HSE06 gives Zr at the Al position (Zr(Al)) in ordered In0.5Al0.5P (P-4m2) a d_min(Zr–P), q = +1 of 2.53 angstrom, a Zr off-site displacement, q = +1 of 0.01 angstrom, a d_min(Zr–P), q = 0 of 2.54 angstrom, a Zr off-site displacement, q = 0 of 0.01 angstrom, a d_min(Zr–P), q = -1 of 2.55 angstrom and a Zr off-site displacement, q = -1 of 0.02 angstrom.